Calculated properties

formula & symmetry & system & method & mean NN distance [Å] & shortest In–neighbor distance in the first coordination shell [Å] & d$_{max}$ from In to its first coordination shell [Å] \\
\hline
trigonal Cu$_2$InAlO$_4$ & P-3m1, No. 164 & -1.5% uniaxial strain along [0001], other dimensions held & DFT (PBE) & 1.901 & 2.144 & 2.144 \\